Calculations on the first TS of the aqueous Al(OH)2(H2O)-SbH2 + HF reaction (Al-Sb bond breaking, cluster model of AlSb) (3 further explicit waters, etchant at 1 mol/L, a path on which the metal first binds the new group; at this point: Al-F forms and H transfer) with B3LYP-D4/C-PCM yield an absolute value of the imaginary frequency of 68 cm-1.

Calculations on the reaction Co(CO)3* → Co(CO)2* + CO* on Si-terminated CoSi2(111) precovered with 2.7 Co per nm² (1.12 nm² cell) with rev-vdW-DF2 (remark: this method puts whole depositions too far uphill; the program warned about an electronic state) yield a ΔE_rxn (species adsorbed separately) of -0.17 eV.

Calculations on an Al atom (bonded to 3 Cl, and to 3 W of the surface) of intact adsorbed AlCl3 on bare W(110) slab (0.88 nm⁻² coverage) with PBEsol ΔSCF on r²SCAN+rVV10 geometries (remark: not checked against measurements; at best metastable, as a reacted form is lower) yield a XPS chemical shift of Al 2p3/2 vs. Al bonded to 3 Cl in AlCl3(g) (adsorbate-free surface work function added) of -3.79 eV.

Calculations on the reaction O-H* + O-Ta(NtBu)(NEt2)2* → (O)2Ta(NtBu)(NEt2)* + HNEt2 (later ligand exchange; following O-H* + Ta(NtBu)(NEt2)3 → O-Ta(NtBu)(NEt2)2* + HNEt2; the grafted Ta is bonded to two O and one OH of the surface) on hydroxylated monoclinic HfO2(001), with 7.6 bridging OH per nm² (1.06 nm² cell) with HSE06-D3(BJ)//r²SCAN+rVV10 (remark: not checked against measurements) yield an energy of the separated products relative to the initial state of 1.66 eV, a reaction energy at the most stable site found, to the separated products of 0.92 eV, a reaction energy to the bound products, pre-desorption of -0.04 eV and a desorption energy of the gaseous byproduct of 1.70 eV.

With PBEsol on HSE06 geometries, we obtain for the Ga-Si pair (Ga_Al–Si_Al) in alpha-aluminium oxide (charge 0, spin 1/2, about C3 symmetry, nucleus: O with 3 Al at 1.81 to 1.91 Å and 1 Ga at 1.96 Å, 1.96 Å from the atom with the most spin, mean of 3 alike) (remark: this charge is never the stable one) an a_iso(¹⁷O) of -154 MHz, a ¹⁷O dipolar hyperfine coupling T (A∥ = a_iso + 2T) of -16.0 MHz, a ¹⁷O quadrupole coupling constant of 1.73 MHz and a ∫(ρ↑ − ρ↓) dV over the atom's Voronoi cell of 0.108 electrons.

Calculations on a vacant O site with 2 additional F near the a-HfO2/a-SiO2 interface (model #2) (at a depth of 1.0 Å in amorphous HfO2 from interface 1) with hybrid DFT (HSE06) (remark: one site in one model; a lower structure may be missing; not checked against measurements) yield a binding energy (positive if bound) relative to 2 separate atoms of interstitial F 6.0 Å into the amorphous HfO2, Fermi level at the VBM of amorphous HfO2 of 2.63 eV and a dissociation energy into 2 separate interstitial F atoms 6.0 Å into amorphous HfO2 (positive if bound), Fermi level at midgap in amorphous HfO2 of 2.63 eV.

Calculations on the gas-phase ion-pair formation e⁻ + SbH2(OtBu) → SbH(OtBu)⁺ + H⁻ + e⁻ with r²SCAN-D4//ωB97X-D3(BJ) (remark: not checked against measurements) yield a 0 K thermochemical threshold energy of 9.38 eV.

With ωB97M-V//r²SCAN+rVV10, we obtain for the reaction O-SbCl2* + H → O-SbCl* + HCl (ligand's removal by a hydrogen atom; following O-H* + SbCl3 → O-SbCl2* + HCl; the grafted Sb is bonded to one O of the surface) on α-cristobalite SiO2(101) with 4.9 Q3 silanols (single Si-OH) per nm² (1.63 nm² supercell) (remark: not checked against measurements) a surface reaction barrier from the adsorbed reactant, E_act of 0.25 eV, an ETS − E(separated reactants) of 0.29 eV, a reverse activation energy from the adsorbed products of 1.41 eV and an energetic span of the reaction path, desorption included (largest rise from any state to a later one) of 0.36 eV.

With rev-vdW-DF2, we obtain for an ordered monolayer of the amine C8H19N (R-NH2 → RNH2*, R = octyl) on bare hex-La2O3(0001) (remark: this kind of calculation missed its lab check) a surface density that minimises the energy per adsorbed molecule (2.99, 3.74 and 4.99 compared) of 3.74 molecules/nm².

With HSE06-D3(BJ)//r²SCAN+rVV10, we obtain for the reaction SiH2(g) → SiH2* (addition to dangling bonds; the Si atom bridges the two sites) at the two atoms of one dimer (bare Si and bare Si) on otherwise H-covered cubic SiC(001)-2×1 (3C polytype) (1.52 nm² supercell) (remark: not checked against measurements; a structure isn't fully relaxed) an energy change from the separated reactants to the product, at the best site located of -4.12 eV.

Calculations on an isolated bismuth adatom on Ru(0001) at full hydrogen coverage of the fcc hollows with RPBE (remark: the same calculation in r2SCAN+rVV10 missed its lab check on barriers) yield an Ed (hopping, easiest direction) of 0.987 eV.

Calculations on the hydrolysis of the Si-H bond of SiH(GeH3)2-H (a cluster model of SiGe) by water assisted by NH3 in aqueous solution (3 additional explicit water molecules, 1 M etchant, associative mechanism) with ωB97M-V/SMD//B3LYP-D4 (remark: this method missed its lab check; rough, as its top isn't a saddle) yield a free energy of activation ΔG_act (25 °C, max. rise from reactants or any prior minimum) of 102.8 kJ/mol, a lg(k/s⁻¹) per bond from Eyring theory at 25 °C and c(etchant) = 1 mol/L of -5.2 and a log10 k_Eyring (second order, per bond, k in L mol⁻¹ s⁻¹, dilute limit, 25 °C) of -5.2.

Calculations on an O atom (bonded to 3 Ga at 1.82 to 2.06 Å) in amorphous Ga-Zn mixed oxide with a molar Ga-to-Zn ratio of 5:1 (quenched, defect-free, sample ID 3) with LAK on r²SCAN geometries (remark: such values missed their lab check; a learned potential made the glass) yield a NQCC C_Q for ¹⁷O of 5.19 MHz.

With r²SCAN+rVV10, we obtain for the ZrSSe/ZrS2 heterobilayer, ZrSSe top layer (Se-Zr-S from below) offset by 5/6 of the cell's long diagonal from AbC CaB stacking (sites lettered from the bottom, anions upper-case, strained to a shared lattice, AbC AbC at 1/3) (remark: not checked against measurements) a bilayer energy minus that of the AbC AbC stacking sequence of 53.86 meV per unit cell, an interlayer spacing d (between the facing atomic planes) of 3.423 Å and a potential step (top vacuum minus bottom vacuum) of 73.2 mV.

Calculations on (CH3)3CNH2* → CH3C(CH2)(CH3)NH2* + H* on Mo(110) already carrying 3.6 × 10¹⁴ N(CH3)2/cm² (supercell area of 1.12 nm²) with optB88-vdW//rev-vdW-DF2 (remark: the same calculation in rev-vdW-DF2 missed its lab check on clean surfaces' barriers; the layer rearranges into a higher form than its reference, and a lower one may exist) yield a transition-state energy relative to the adsorbed reactant of 0.88 eV, a transition-state energy relative to the gas-phase reactant of 0.54 eV and a ΔETS relative to the clean surface (gas-phase reference for both) of 1.22 eV.

With r²SCAN with HSE06 band edges, we obtain for interstitial Fe in Ta3N5 (Cmcm) (in the growth that favours it most, with chemical potentials relative to the elements of 0 eV for Fe) (remark: a lower state may be missing; not converged with the cell's size; not checked against measurements) a formation energy at the VBM for charge state -1 of 3.80 eV.

With TASK on r²SCAN geometries, we obtain for Zn-site-doped InGaZnO4 (R3m, W/(W + Zn) = 6.25 at.%, N_W = 7.7×10²⁰ cm⁻³) (Ga–Zn layer-segregated crystal, periodically repeated neutral dopant, fixed undoped r2SCAN cell, 3m-symmetric site, no spin–orbit coupling) (remark: the same calculation in HSE06 missed its lab check) an optical effective mass for E ∥ c (pure host, rigid bands, equal electron count) of 0.655 m_0 and an optical effective mass perpendicular to the c axis (undoped host, rigid bands, same electron concentration) of 0.456 m_0.

Calculations on RhH(CO)4* → Rh(CO)4* + H* on Rh(111) already carrying 6.0 × 10¹⁴ CO/cm² (supercell area of 1.01 nm²) with optB88-vdW//rev-vdW-DF2 (remark: this method puts whole depositions too far uphill; a ligand is bound by another atom than usual; an adsorbed state may be short-lived; it may split as it lands; the layer rearranges into a higher form than its reference, and a lower one may exist) yield a ΔE_rxn (species adsorbed separately) of -0.74 eV.

With r²SCAN-D4/SMD//B3LYP-D4, we obtain for Sn–O bond cleavage in Sn(CH3)(OH)2-OSn(OH)2CH3 (tin-oxo photoresist cluster model) by H3PO4 in aqueous solution (1 M etchant, 3 more waters treated explicitly, bond from the metal to the incoming group forms first) (remark: this method missed its lab check; a deeper minimum may come first, from which it would be higher; rough, as its top isn't a saddle; the metal has fewer neighbors than in many solids, so may react far more easily than its film; the metal may hold too few waters; ωB97M-V's barriers on metals are below measured ones; forms with a further bridge, which can be much lower, were left out) a free energy of activation ΔG_act (25 °C, max. rise from reactants or any prior minimum) of 30.9 kJ/mol and a lg(k/s⁻¹) per bond from Eyring theory at 25 °C and c(etchant) = 1 mol/L of 7.4.

Calculations on an In atom (bonded to 5 O; to 6 O without the defect; 2.71 Å from the defect) at an O vacancy (charge 0; the missing O was bonded to 3 In and 2 Zn; nearest metals Zn at 1.6 Å, In at 1.9 Å, In at 2.4 Å, Zn at 2.4 Å and In at 2.7 Å) in amorphous In-Zn mixed oxide with a molar In-to-Zn ratio of 1:2 with LAK on r²SCAN geometries (remark: such values missed their lab check, which had only other elements; a learned potential made the glass; includes a lasting rearrangement of the glass) yield a ¹¹⁵In quadrupolar coupling constant C_Q of -293 MHz.

Calculations on the reaction Ti(N(CH3)2)3(Cp)* → Ti(cyclo[CCHCHCHCH])(N(CH3)2)3* + H* on Si-terminated C54-TiSi2(111) precovered with 7.7 CH3 per nm² (supercell area of 1.82 nm²) with harmonic transition-state theory on RPBE//rev-vdW-DF2 (remark: the surface itself rearranges; an adsorbed state may be short-lived; the barrier may be too high, as the path starts above the reactants' lowest state; the layer rearranges into a higher form than its reference, and a lower one may exist; may be too fast, as any rise to the separated fragments isn't counted; the reactant is unbound in this method, so this means little) yield a log10 of the forward rate constant in s⁻¹ at 200 °C of -44.3, a log10 of the forward rate constant in s⁻¹ at 300 °C of -34.8 and a log10 of the forward rate constant in s⁻¹ at 400 °C of -28.0.

Calculations on the ligand transfer F* + Al(CH3)3 → CH3* + AlF(CH3)2, which hands CH3 to a top La atom (originally bonded to 9 F; already with 1 CH3 in place of as many F) on LaF3(0001) facet (1.33 nm² supercell) with ωB97M-V//r²SCAN+rVV10 (remark: r2SCAN+rVV10 missed its lab check on barriers; a higher saddle may lie on the way; a lower path may exist) yield a forward activation barrier starting from the adsorbed reactant of 1.69 eV, an ETS − E_separated reactants of 0.17 eV and a reverse activation energy from the adsorbed products of 0.34 eV.

With hybrid DFT (HSE06), we obtain for the Ga-Zn pair (Ga_Al–Zn_Al) in aluminum nitride (charge 0, spin 1/2, about Cs symmetry, nucleus: N with 3 Al at 1.90 Å and 1 Zn at 2.21 Å, with the most spin) a principal component of A(¹⁴N) with the smallest absolute value of -11.0 MHz, an intermediate-magnitude principal value of the ¹⁴N hyperfine tensor of -11.0 MHz, a ¹⁴N HFC tensor principal value of greatest magnitude of 76.4 MHz and a core polarisation term of the ¹⁴N isotropic HFCC of -29.1 MHz.

With RPBE on rescaled rev-vdW-DF2 geometries, we obtain for near-surface S out-diffusion in Nb(110) (S areal density 1.6 nm⁻², from the energetically preferred site 2.15–4.3 Å below the surface to that in the top 2.15 Å) (remark: not checked against measurements) a ZPE-uncorrected overall barrier of 1.58 eV.